Simulation summary

HSE06+D3 predicts that wurtzite beryllium telluride has a computed band-gap energy of 2.75 eV. Experiment gives BeTe (F-43m) a band gap of 2.8 eV (indirect).
HSE06 hybrid DFT predicts that trifluorosulfonium tetrafluoroborate ((SF3)(BF4)) [P31c] has a computed band-gap energy of 7.97 eV.